DFT results

[LDA] HfO2:Te (Pca2₁, Te on 12.5% of cation sites), cell and ions relaxed to zero stress, single Hf28Te4O64 SQS cell (remark: not checked against measurements): orientationally averaged ε_∞ = 5.50
[r2SCAN-D4/SMD//B3LYP-D4] cleavage by HF in water of the Si–N bond of a corner SiH-NH unit in the silicon nitride cage cluster Si4(NH)6 with its remaining corners capped by H, 1 M etchant, 3 more waters treated explicitly, associative channel (remark: this method missed its lab check; in ωB97M-V/SMD it lies below a neighboring minimum, so is no barrier from that side): Gibbs free energy of TS2 (Si–N bond cleavage) relative to the separated reactants at 25 °C = -53.9 kJ/mol
[PBE0-D3(BJ)//ωB97X-D3(BJ)] gas-phase dissociative ionization e⁻ + TaEtCl4 → TaCl4⁺ + C2H5 + 2 e⁻ (remark: not checked against measurements): E_th (thermochemical, 0 K) = 9.31 eV
[DD-r2SCAN] baddeleyite-type hafnium(IV) oxide, vacancy-Zr pair (V_{O}–Zr_{Hf}), O site surrounded by 3 Hf atoms averaging 2.08 Å away, m_tot(q = +1) = 1 μB, m_tot(q = 0) = 0 μB, q = 0 not in its ground-state configuration: donor level (+/0) above E_v = 4.61 eV, donor level (+/0) below E_c = 1.97 eV
[r2SCAN+rVV10//rev-vdW-DF2] surface reaction IrCl(CO)3* → Ir(CO)3* + Cl* on the Si-terminated IrSi(011) surface (axes b < a < c) (remark: the same calculation in rev-vdW-DF2 missed its lab check; it probably has a faster way to split): forward activation barrier from the adsorbed reactant = 0.27 eV, transition-state energy relative to the gas-phase reactant = -3.17 eV
[PBE0-D3(BJ)//ωB97X-D3(BJ)] vapor-phase abstraction reaction between CuCl and CH3 that yields a free Cu atom and CH3Cl (remark: the same calculation in ωB97M-V missed its lab check on transition metals' reaction enthalpies): reaction enthalpy ΔH_r (298 K) = 1.9 kJ/mol
[RPBE at r2SCAN's lattice] alpha-gallium mononitride, Si-Li pair (Si_{Ga}–Li_{Ga}), Cs geometry, charge q = -1 (remark: further local modes may be missing): d_min(Si–N) at the defect = 1.726 Å
[PBEsol + Kubo-Greenwood] titanium disilicide (space group Fddd), random distribution of Ge on the Si sublattice, Si-site fraction 18%, overall site fraction 11.9/100, no phonons, direction-averaged (remark: not checked against measurements; over 15% unsure, as the sampled cells differ; the extrapolation to zero broadening is over 20% unsure; may be somewhat high, as the method gives the perfect crystal a resistivity too): ρ_res = 4.3 uOhm cm, concentration-normalised residual resistivity of the defects = 0.36 μΩ cm per % of sites
[r2SCAN with spin–orbit coupling + Boltzmann transport with a constant mean free path] CaCu5-type SrCu5 (space group P6/mmm), structure optimized with r2SCAN (remark: not checked against measurements): [ρ(B) − ρ(0)]/ρ(0) (orbital, B ⊥ J, mean of three axes, Bλ = 100 T nm) = 2.6 %, [ρ(B) − ρ(0)]/ρ(0) (orbital, B ⊥ J, mean of three axes, Bλ = 1000 T nm) = 55 %, orbital magnetoresistance with field parallel to current (average of three axes, B times mean free path = 100 T nm) = 1.2 %, orbital magnetoresistance with field parallel to current (average of three axes, B times mean free path = 1000 T nm) = 21 %
[LC-ωPBE-D3(BJ)/SMD//B3LYP-D4] process H2O + SiH(GeH3)(SiH3)2 → SiH(OH)(GeH3)(SiH3) + SiH4 in the aqueous phase, undissociated species, c = 1 mol/L, pure H2O as implicit solvent only (remark: checked against only a few measurements): ΔG_rxn at 25 °C = -47.0 kJ/mol
[r2SCAN+rVV10] indium and niobium co-doped ZrO2, antipolar orthorhombic phase (Pbca), at 6.25% and 6.25% of cation sites, respectively, cell and ions relaxed to zero stress, single Zr28In2Nb2O64 SQS cell (remark: not checked against measurements): calculated band gap (counting any defect levels) = 3.65 eV
[optB86b-vdW on r2SCAN geometries] niobium(III) nitride (space group P-6m2), Si_{i} migration (remark: not checked against measurements): barrier to migration parallel to the (001) plane = 1.82 eV, upper bound on the 3D migration barrier = 2.80 eV, solution energy at the highest saddle point, relative to bulk Si = 10.02 eV
[LAK on r2SCAN geometries] hexagonal ZnO (P63mc) in which In substitutes for 1.39% of the Zn (dopant concentration 5.9×10²⁰ cm⁻³), periodic charge-neutral doping, pristine r2SCAN lattice constants, SOC not included (remark: not checked against measurements): v_doped/v_undoped (band velocity at the Fermi surface, supercell folding corrected) = 0.99, band-unfolding weight on the Fermi surface = 94 %, In-derived fraction of the band at the Fermi level E_F = 5.2 %, host band weight on the substitution site before doping (at the Fermi surface) = 0.7 %
[CCSD(T)//ωB97X-D3(BJ)] Mo(OH)2 + OH dissociation channel of the isolated Mo(OH)3 molecule (remark: not checked against measurements): energy required to break the bond at T = 0 K = 4.45 eV
[GGA-PBEsol] wurtzite AlN with In on 16.7% of the cation sites, with the dopants confined to every second basal plane, stress-free, Al40In8N48 cell, uniform polarization reversal through the layered hexagonal structure (remark: the same calculation in r2SCAN+rVV10 missed its lab check; real films switch at far lower fields): intrinsic coercive field from the maximum slope of the switching path, forward = 34.0 MV/cm, ideal coercive field from the steepest point of the switching energy profile, backward = 34.1 MV/cm
[RPBE//rev-vdW-DF2] CH3CCH on the mixed aluminum/nickel-terminated NiAl (110) surface (remark: the same calculation in rev-vdW-DF2 missed its lab check on binding energies): harmonic-oscillator adsorption free energy at 10 Pa, 200 °C = 0.16 eV, harmonic-oscillator adsorption free energy at 10 Pa, 300 °C = 0.43 eV, harmonic-oscillator adsorption free energy at 10 Pa, 400 °C = 0.69 eV
[optB88-vdW//rev-vdW-DF2] formation of SiH3SiH2SiH2* and HCl* from Si3H8* and Cl* on Ni-terminated δ-Ni2Si(100), axes chosen so that b < a < c (remark: the same calculation in rev-vdW-DF2 missed its lab check; an adsorbate has partly split; only an estimate, as no saddle converged): activation energy relative to the separately adsorbed reactants = 1.29 eV
[HSE] Zn-V co-doped wurtzite AlN with 25% Zn and 12.5% V on the cation sites, cell and ions relaxed to zero stress, single Al30Zn12V6N48 SQS cell (remark: the same calculation in r2SCAN+rVV10 missed its lab check): kt2 (electromechanical coupling) = 4.4 %
[r2SCAN + transition-state theory with a kT/h prefactor] Si dangling bond back-bonded to two O atoms and one Si atom near the SiO2/Si0.75Ge0.25(110) interface (Si0.75Ge0.25 strained to Si), 1.4 Å into the amorphous SiO2 from interface 1, total charge 0, reaction: Si-H + H′2 → Si-H′ + HH′ (remark: one path at one site in one model; the same calculation in HSE06 missed its lab check): log₁₀ of the forward reaction rate (s⁻¹) including zero-point energy at 125 °C = -10.9, log₁₀ of the forward reaction rate (s⁻¹) including zero-point energy at 400 °C = -0.9, decadic logarithm of the ZPVE-corrected rate constant of the reverse reaction in s⁻¹ at 125 °C = -17.2, decadic logarithm of the ZPVE-corrected rate constant of the reverse reaction in s⁻¹ at 400 °C = -4.7
[PBEsol on HSE06 geometries] quartz (silicon(IV) oxide) (space group P3221), P-C pair (P_{Si}–C_{O}), charge +1, spin 1, about C1 symmetry, nucleus: O with 1 P at 1.53 Å and 1 Si at 1.68 Å, 2.65 Å from the atom with the most spin: isotropic hyperfine interaction with the oxygen-17 nucleus = -1.21 MHz, axial component of the ¹⁷O hyperfine tensor, (A∥ − A_iso)/2 = -2.93 MHz, electric quadrupole interaction constant eQV_zz/h of O-17 = -6.68 MHz, Voronoi spin population of the atom = 0.044 electrons
[r2SCAN ΔSCF on r2SCAN+rVV10 geometries] bare (110)-oriented molybdenum surface, surface Mo atom (bonded to 10 Mo, and to N of the adsorbate; 0.1 Å above the adsorbate-free surface's top heavy atom) beside intact adsorbed pyridine, θ = 0.89 nm⁻² (remark: its lab check passed, but had no case like this): E_B(Mo 3d5/2) (E_F = 0, calibrated to one experimental line) = 227.96 eV, Mo 3d5/2 binding energy shift relative to the substrate peak = 0.07 eV, initial-state component of the Mo 3d5/2 binding energy shift with respect to the substrate line = 0.17 eV, final-state component of the Mo 3d5/2 CLS (referenced to the substrate line) = -0.10 eV
[HSE06-D3(BJ)//r2SCAN+rVV10] a-InGaZnO4 (6.9 OH/nm²), reaction O-H* + HfCl4 → O-HfCl3* + HCl, 1.16 nm² surface unit cell (remark: r2SCAN+rVV10 missed its lab check on barriers; one patch of a glass that a learned potential made; the slab has a lower form): E_TS relative to the separated reactants = -1.89 eV
[optB88-vdW//r2SCAN+rVV10] bare Cu(111), reaction HfCp2Cl2 → Hf(C5H5)2Cl* + Cl* (HfCp2Cl2 = dichlorobis(cyclopentadienyl)hafnium) at a full inhibitor layer of acetylacetone (enol) (bound by Hacac → C5H7O2* + ½ H2; 2.7 per nm²), less one molecule per cell,, 1.48 nm² cell (remark: not checked against measurements; the inhibitors move aside, over an unknown barrier): reaction energy from the separated reactants to the adsorbed products = -0.37 eV
[PBEsol ΔSCF on r2SCAN+rVV10 geometries] bare (110)-oriented tungsten surface, Cl atom (bonded to 3 W of the surface) of the adsorbed product of the step HfCl4 → HfCl3* + Cl*, θ = 0.88 nm⁻² (remark: not checked against measurements; the product may have lower forms): Cl 2p3/2 core-level shift (CLS) from Cl bound to Hf in gas-phase HfCl4 after conversion to the vacuum scale by adding the adsorbate-free surface's work function = -1.54 eV